Q: What does r²SCAN give for La8Mg in I4/mmm?
A: The elastic constant (C11) is 47.6 GPa, the elastic constant (C12) is 12.5 GPa, the elastic constant (C13) is 17.5 GPa, the elastic constant (C33) is 36.4 GPa, the elastic constant (C44) is 19.3 GPa and the elastic constant (C66) is 3.1 GPa.

Task: estimate the r2SCAN+rVV10 result for C20H22Mo2N2O8 in P-1, triclinic.
Answer: elastic constant (C44) 11.8 GPa, elastic constant (C55) 11.9 GPa, elastic constant (C66) 14.6 GPa, elastic constant (C14) -2.1 GPa, elastic constant (C15) -3.6 GPa and elastic constant (C16) 2.5 GPa

Task: estimate the r²SCAN result for the bismuth scandium iridium oxide BiSc2IrO8 in Cmmm, orthorhombic.
Answer: elastic constant (C11) 406 GPa, elastic constant (C12) 22.3 GPa, elastic constant (C13) 133 GPa, elastic constant (C22) 312 GPa, elastic constant (C23) 119 GPa and elastic constant (C33) 398 GPa

Q: What does r2SCAN+rVV10 give for TiNbTe4 in P2/m?
A: The elastic constant (C44) is 8.2 GPa, the elastic constant (C55) is 8.4 GPa, the elastic constant (C66) is 31.7 GPa, the elastic constant (C15) is 0.2 GPa, the elastic constant (C25) is -0.1 GPa and the elastic constant (C35) is 0.5 GPa.

Task: estimate the r²SCAN result for the titanium molybdenum gallium carbide TiMoGaC in P-3m1, trigonal.
Answer: elastic constant (C11) 327 GPa, elastic constant (C12) 84.7 GPa, elastic constant (C13) 118 GPa, elastic constant (C33) 307 GPa, elastic constant (C44) 139 GPa and elastic constant (C14) 0.8 GPa

Q: What does r2SCAN+rVV10 give for (C2H6OS)(CHBr3) in Cc, monoclinic?
A: The elastic constant (C11) is 19.2 GPa, the elastic constant (C12) is 6.3 GPa, the elastic constant (C13) is 11.3 GPa, the elastic constant (C22) is 13.9 GPa, the elastic constant (C23) is 7.1 GPa and the elastic constant (C33) is 11.2 GPa.

Task: estimate the r²SCAN result for LaMgGa6 intermetallic in Pmm2, orthorhombic (remark: elastically unstable).
Answer: elastic constant (C44) -11.3 GPa, elastic constant (C55) 21.0 GPa and elastic constant (C66) 14.9 GPa

Q: What does r²SCAN give for zinc-blende BeSe in F-43m?
A: The elastic constant (C11) is 135 GPa, the elastic constant (C12) is 52.1 GPa and the elastic constant (C44) is 70.6 GPa.